Compound	Space group	Theory	Result
TaMo2	P-3m1	DFT (r2SCAN)	absorption of a small sphere in water (400 to 700 nm) 11 μm²/μm³; absorption of a small sphere in water (700 to 1350 nm) 3.9 μm²/μm³
MgZr<sub>2</sub>Al	P4/mmm, tetragonal	DFT (r2SCAN)	width of hyperbolic range 0.00 eV; mean interband ε2 from 800 to 2500 nm 34
Rb3CuPd2F9	C2/m	DFT (r2SCAN)	electron density of states mass 3.8 m_e; effective density of conduction states at 300 K 1.9e+20 per cm³; distance to the next conduction band of its spin 0.30 eV; hole mass 1.4 m_e; hole density of states mass 2.2 m_e; effective density of valence states at 300 K 8.2e+19 per cm³
C<sub>18</sub>H<sub>32</sub>N<sub>4</sub>O<sub>4</sub>	P-1, triclinic	r2SCAN+rVV10	volume 8.4 Å³ per atom
La<sub>3</sub>Ga<sub>8</sub>	Immm, orthorhombic	DFT (r2SCAN)	reflectance (450 nm) 54 %; reflectance (550 nm) 56 %; reflectance (633 nm) 57 %; reflectance (650 nm) 57 %
Y<sub>6</sub>ZnTe<sub>5</sub>	C2/m, monoclinic	hybrid DFT (HSE06)	calculated band gap 0.00 eV
BiMgPuO6	P-31c	hybrid DFT (HSE06)	calculated least direct gap 2.15 eV
ordered ScIrGa<sub>0.5</sub>Al<sub>1.5</sub>	Cm, monoclinic	DFT (r2SCAN)	interband ε2 (0.5 eV) 48; interband ε2 (0.75 eV) 38; interband ε2 (1 eV) 33; interband ε2 (1.25 eV) 26; interband ε2 (1.5 eV) 25; interband ε2 (2 eV) 16
Li2Pd(IO3)6	P3	DFT (r2SCAN)	electrons per atom (filled shells, Pd 4d) 7.9; band centre from the valence band top (filled shells, Pd 4d) -3.76 eV; electrons per atom (filled shells, I 5p) 2.2; band centre from the valence band top (filled shells, I 5p) -5.06 eV; electrons per atom (filled shells, O 2p) 4.9; band centre from the valence band top (filled shells, O 2p) -2.46 eV
RbNbBr<sub>6</sub>	F-43m, cubic	r2SCAN+rVV10	distance to the next valence band 0.00 eV
Na4Cr3UO14	P-1	DFT (r2SCAN)	bulk modulus 31 GPa
Y<sub>3</sub>Rh<sub>2</sub>In<sub>3</sub>	P-62m, hexagonal	DFT (r2SCAN)	states at the Fermi level per eV per atom of its element (Y 4d) 0.51; states at the Fermi level per eV per atom of its element (Rh 4d) 0.37; states at the Fermi level per eV per atom of its element (In 5s) 0.032; states at the Fermi level per eV per atom of its element (In 5p) 0.57